| formula | space group | case | theory | result |
|---|---|---|---|---|
| PdCu<sub>2</sub>Zn<sub>2</sub> | R-3m | - | PET-OMat-S (machine-learned potential) | shear modulus (Hill average) 31.03 GPa; Young's modulus (Hill average) 85.96 GPa; elastic constant C11 203.5 GPa; elastic constant C12 98.05 GPa; elastic constant C13 86.03 GPa; elastic constant C33 179.1 GPa |
| Pt2CuSi | Fmmm | - | PET-OMat-S (machine-learned potential) | shear modulus (Hill average) 43.01 GPa; Young's modulus (Hill average) 120.0 GPa; Poisson's ratio (Hill average) 0.395; longitudinal speed of sound in a polycrystal 4.165 km/s; transverse speed of sound in a polycrystal 1.733 km/s; elastic Debye temperature 242.4 K |
| HfZr3Pb2As2 | P3m1 | on the lattice of HfZr3Sb2As2 | SevenNet-0 (machine-learned potential) | shear modulus (Hill average) 27.14 GPa; Young's modulus (Hill average) 75.44 GPa; elastic constant C11 126.1 GPa; elastic constant C12 102.0 GPa; elastic constant C13 106.4 GPa; elastic constant C33 158.4 GPa |
| CrRh2 | I4/mmm | - | MACE-MPA-0 (machine-learned potential) | shear modulus (Hill average) 120.5 GPa; Young's modulus (Hill average) 303.3 GPa; elastic constant C11 397.2 GPa; elastic constant C12 84.17 GPa; elastic constant C13 138.5 GPa; elastic constant C33 369.4 GPa |